Simulation summary

Compound, Space group, Functional, Incompressibility [GPa]
SrHf4(AsO4)6, R-3, r2SCAN, 51
monoclinic Cu2HfS3, "P2_1/m, #11", r2SCAN, 59
tetragonal Y3Si2, "P4/mbm, #127", r2SCAN, 79
tetragonal MgCu4Al8, "I4/mmm, #139", r2SCAN, 107
triclinic C8H20N2O4, "P-1, #2", r2SCAN+rVV10, 14
monoclinic NiSc2B4O10, "P2_1/c, #14", r2SCAN+U, 210
rhombohedral GST124 (GeSb2Te4), "R3m, #160", r2SCAN+rVV10, 33
orthorhombic Y4Ni3Zn, "Pmm2, #25", r2SCAN, 75
RhSnS, P21/c, r2SCAN, 126
Ba3GeO5, I4/mcm, r2SCAN, 78
PtSnTe, Pca21, r2SCAN, 106
tetragonal Sr2ScO3Cl, "P4/nmm, #129", r2SCAN, 80
orthorhombic Ca3Mg4Zn4, "Immm, #71", r2SCAN, 39
Zr2NiGe2, C2/m, r2SCAN, 151
tetragonal CuFe2InSe4, "I-42m, #121", r2SCAN, 61
trigonal GaSnTaO6, "P-31c, #163", r2SCAN, 217